First-principles data

Formula; Space group; Case; Method; Remark; Result
Al₄As₃P; No. 38; -; DFT (PBEsol); -; energy of formation -0.47 eV per atom
HgNa₂Te₂; No. 139; -; hybrid DFT (HSE06); doubtful; hole mass (harmonic mean over directions) 0.750 m_e
GaNi₂Ti₂; No. 65; -; SevenNet-l3i5 (machine-learned potential); doubtful: it relaxed to a cell whose proportions differ from the given one's by over 8%; lowest optical phonon at the zone centre (negative if imaginary) 53.17 cm⁻¹
AgH₃N₃C₃O₃Cl; No. 160; -; AM05; -; "mean electronic relative permittivity 2.784; long-wavelength refractive index (mean over directions) 1.669; birefringence (extraordinary less ordinary index) -0.248"
CoCuIn₃; No. 156; (112̄0) biaxial strain, ε = +2%; DFT (r2SCAN); -; strain normal to the (11-20) plane -1.680 %
BaMgO2; P3121; -; r2SCAN+D3(BJ); -; calculated smallest direct gap 3.935 eV
As₈Ga₇In; No. 160; -; PET-OMat-S+D3(BJ) (machine-learned potential); -; volume 23.6 Å³ per atom
BaO₃Sb; No. 148; -; MACE-MPA-0 (machine-learned potential); -; "elastic constant C44 46.03 GPa; highest zone-centre vibration of the computed cell 565.4 cm⁻¹; Poisson's ratio (Hill average) 0.350; longitudinal speed of sound in a polycrystal 5.047 km/s; transverse speed of sound in a polycrystal 2.422 km/s; elastic Debye temperature 322.1 K"